Simulation summary

1. W₂MoSi₅C₈ (R3m): SOGGA (remark: doubtful: it includes the strain energy of another functional's geometry) formation energy per atom 0.18 eV per atom
2. AlSi2O6 (C222), neutral H interstitial, 36-atom cell: DFT-PBEsol average DOS within approximately ±0.4 eV of the Fermi level 0.528 states/eV per atom